Simulation summary

Q: What does r2SCAN molecular dynamics give for a recoiling N atom in Si2N2O (sinoite structure, axes c < b < a, bonded to 3 Si, 200-atom cell at 0 K, kicked about 3° off [-100], 76° from pointing at a bonded neighbour, on a line that passes 0.2 Å from the N atom 3.9 Å ahead, one trajectory after a recoil of 18.8 eV)?
A: The elapsed time t at peak PE is 45.8 fs, the distance of the primary knock-on atom (PKA) from its initial position when the potential energy is highest is 2.97 angstrom, the shortest N-N interatomic distance in the supercell during the trajectory is 1.38 angstrom, the shortest N-O interatomic distance in the supercell during the trajectory is 1.41 angstrom, the shortest N-Si interatomic distance in the supercell during the trajectory is 1.45 angstrom and the shortest O-O interatomic distance in the supercell during the trajectory is 2.26 angstrom.

Q: What does HSE06 give for Si on Hf's site next to Y on Hf's site in HfO2 (space group Pca21) (charge 0, spin 1/2, about C1 symmetry, nucleus: O with 1 Si at 1.71 Å and 3 Hf at 2.28 to 2.72 Å, 2.53 Å from the atom with the most spin) (remark: a lower, rearranged state exists; the electron may be partly the host's own)?
A: The ¹⁷O principal hyperfine coupling constant (smallest in magnitude) is -1.03 MHz, the oxygen-17 hyperfine interaction tensor eigenvalue with the middle absolute value is -1.11 MHz, the largest-magnitude principal value of the ¹⁷O hyperfine tensor is -15.9 MHz and the core-polarization contribution to the ¹⁷O isotropic hyperfine coupling constant is 3.89 MHz.

Task: estimate the r2SCAN on HSE06 geometries result for a Ca_Y-V_O pair in C-type yttrium oxide (charge 0, spin 1/2, on the Y site with 6 O at a mean 2.28 Å, about C1 symmetry, nucleus: O with 4 Y at 2.23 to 2.30 Å, 2.23 Å from the atom with the most spin) (remark: in a test radical the isotropic part was over 25% off the all-electron value).
Answer: a_iso(¹⁷O) -8.93 MHz and axial component of the ¹⁷O hyperfine tensor, (A∥ − A_iso)/2 -1.78 MHz

Q: What does rev-vdW-DF2 give for the reaction Ti(CH3)2Cp2* → Ti(CH3)Cp2* + CH3* on Si-terminated C54-TiSi2(111) precovered with 2.8 (Cp) per nm² (simulation cell of 1.82 nm² in the surface plane) (remark: this method missed its lab check on clean surfaces' barriers; any barrier to entering the layer is left out; no saddle, and the path may rise further)?
A: The highest energy on the proposed pathway, relative to the vapour-phase reactant is -0.56 eV.

Task: estimate the PBEsol on r2SCAN geometries result for Ga diffusion by exchange with a vacancy in rhodium aluminide (RhAl) (space group No. 221) (substituting for Rh, as a complex with a vacant Rh site) (remark: not checked against measurements; an upper bound; activation energies built on it missed their lab check).
Answer: migration barrier in all three dimensions 3.43 eV and E_saddle,max (solute hops) − E_min (solute–vacancy pair) 0.98 eV

Task: estimate the optB88-vdW//rev-vdW-DF2 result for the reaction Al(C2H5)2(hfac)* → Al(C2H5)2* + hfac* on Al/Cu-terminated θ-CuAl2(101) (hfac: hexafluoroacetylacetonate) (remark: this method puts whole depositions too far uphill; the surface itself rearranges).
Answer: reaction energy at infinite separation of the adsorbed species 0.68 eV

Q: What does rev-vdW-DF2 give for the reaction AlClI* → AlI* + Cl* on Al/Cu-terminated η2-CuAl(001) (axes b < c < a) (remark: this method missed its lab check)?
A: The ETS − EIS, with the adsorbed reactant as initial state is 0.40 eV.

Task: estimate the r²SCAN result for the point defect Be_Al in Mo3Al (space group No. 223) (remark: not checked against measurements).
Answer: heat of solution of beryllium (references: bulk Be and bulk Al) 0.92 eV

Q: What does rev-vdW-DF2 give for AlH3(N(CH3)3) adsorbed on Al/Ir-terminated IrAl(110) precovered with 3.9 Al per nm² (1.02 nm² cell) (remark: this method missed its lab check on clean surfaces; the surface itself rearranges)?
A: The E_ads (negative if bound) is -1.97 eV.

Q: What does HSE06 at r2SCAN's lattice give for a C_O-Si_Hf pair in HZO (HfZrO4) (space group No. 7) (polar orthorhombic phase, Hf and Zr in alternate (001) planes, charge -2, at a 4-fold site of O, C1 symmetry, local vibrational mode: the 2nd highest of 3) (remark: its lab check passed, but had no case like this; the structure may be metastable in r2SCAN)?
A: The harmonic vibrational wavenumber is 847 cm^-1.

Q: What does LAK on r2SCAN geometries give for Ce-substituted cubic SrTiO3 (Pm-3m) ([Ce] = 1.0×10²¹ cm⁻³, 6.25% of Sr sites) (regularly spaced neutral dopants, constrained to the pristine r2SCAN cell, no SO coupling) (remark: the same calculation in HSE06 missed its lab check; forms that distort the whole host were lower)?
A: The Fermi energy referenced to the VBM is 2.765 eV, the electron conductivity effective mass is 0.782 m₀ and the unscreened plasma frequency is 1.36 eV.

Q: What does HSE06 give for a Si vacancy near the interface of SiO2 on Si(111) (3.8 Å into the Si from interface 2, at a site bonded to 4 Si) (remark: one site in one model)?
A: The net magnetic moment (spin only) in charge state +1 is 1 Bohr magnetons, the shortest distance between Si atoms on opposite sides of the vacancy, charge state +1 is 2.66 angstrom and the largest local magnetic moment by Hirshfeld analysis, on Si, charge state +1 is 0.41 Bohr magnetons.

Task: estimate the PBEsol on HSE06 geometries result for a B_Si-Te_Si pair in silicon (Si) (charge 0, spin 1/2, about Cs symmetry, nucleus: Si with 4 Si at 2.36 Å, 8.13 Å from the atom with the most spin) (remark: the cell is far too small for this state; sensitive to the k-mesh).
Answer: site spin magnetisation (Voronoi-cell integration) 0.005 electrons

Q: What does r²SCAN give for an O atom (neighbours In at 2.14 Å (which has 5 O), In at 2.19 Å (5 O), In at 2.31 Å (4 O), In at 2.54 Å (6 O); 2.1 Å from the defect) at an O vacancy (charge 0; the missing O was bonded to 3 In; nearest metals In at 1.9 Å, In at 2.0 Å, In at 2.5 Å, Zn at 3.0 Å and Zn at 3.1 Å) in non-crystalline In-Zn oxide of metal composition In:Zn = 2:1 (remark: not checked against measurements; a learned potential made the glass; with the core hole its sign may differ)?
A: The ΔEB(O 1s, initial state) with respect to the pristine-film O average is 0.47 eV and the initial-state oxygen 1s core-electron binding energy minus that of the same atom without the defect is 0.47 eV.

Task: estimate the PBEsol result for the band of the antisymmetric deformation of CH3 bonded to C (4 modes per cell) at the reacting site after the step ZnEt2 → ZnEt* + Et* on Ir(111) (clean) (lateral cell size 1.0 nm²) (remark: such values missed their lab check in r2SCAN+rVV10; the product may have lower forms).
Answer: harmonic vibrational frequency (intensity-weighted average) 1390 cm^-1

Task: estimate the TASK result for V_Ga near the interface of Al2O3 on Ga-terminated GaAs(001) (6.1 Å into the GaAs from interface 1, the upper cation-terminated (001) face of GaAs against Al2O3, site bonded to 4 As) (remark: one site in one model; not converged with the cell's size; a broken-symmetry spin state; the same calculation in HSE06 missed its lab check).
Answer: effective correlation energy U_eff at charge state -2 0.37 eV